First-principles data

DD-PBE0 on HSE06 geometries run on sinoite (disilicon dinitride oxide), Ni dopant on a Si site, q = +1, S = 5/2, approximately C1 symmetry finished: total spin population on the N atoms = 2.60 electrons, total spin population on the Ni atoms = 2.00 electrons, total spin population on the O atoms = 0.35 electrons, total spin population on the Si atoms = 0.05 electrons
PBEsol on HSE06 geometries run on rutile SnO2 [P42/mnm], N on O's site next to N on O's site, charge +1, spin 1/2, about C1 symmetry (remark: this charge is never the stable one) finished: total spin population on the N atoms = 0.78 electrons, total spin population on the O atoms = 0.16 electrons, total spin population on the Sn atoms = 0.05 electrons
DD-PBE0 on HSE06 geometries run on m-zirconia, pair made of a N dopant on an O site and a Sc dopant on a Zr site, defect charge -1, S = 1/2, O position (4 × Zr, d_avg = 2.21 Å), ~C1 point symmetry (remark: this charge is never the stable one) finished: total spin population on the N atoms = 0.80 electrons, total spin population on the O atoms = 0.19 electrons, total spin population on the Sc atoms = 0.02 electrons, total spin population on the Zr atoms = -0.01 electrons
DD-PBE0 on HSE06 geometries run on beta-Si3N4 [P63/m], Rh on Si's site, charge -2, spin 3/2, about Cs symmetry finished: total spin population on the N atoms = 0.74 electrons, total spin population on the Rh atoms = 2.10 electrons, total spin population on the Si atoms = 0.16 electrons
PBEsol on HSE06 geometries run on C-type yttrium oxide, pair made of a N dopant on an O site and a N dopant on an O site, q = +2, S = 1, approximate C2 symmetry finished: total spin population on the N atoms = 1.62 electrons, total spin population on the O atoms = 0.14 electrons, total spin population on the Y atoms = 0.23 electrons
r2SCAN on HSE06 geometries run on anatase titanium dioxide, pair made of a N dopant on an O site and an Y dopant on a Ti site, -1 charge state, S = 1/2, near-C2v symmetry (remark: this charge is never the stable one) finished: total spin population on the N atoms = 0.84 electrons, total spin population on the O atoms = 0.20 electrons, total spin population on the Ti atoms = -0.05 electrons, total spin population on the Y atoms = 0.01 electrons
hybrid DFT (HSE06) run on zircon-type ZrSiO4, pair made of a N dopant on an O site and a N dopant on an O site, q = -1, S = 1/2, approximately C1 symmetry (remark: this charge is never the stable one) finished: total spin population on the N atoms = 0.91 electrons, total spin population on the O atoms = 0.09 electrons, total spin population on the Si atoms = 0.01 electrons, total spin population on the Zr atoms = -0.01 electrons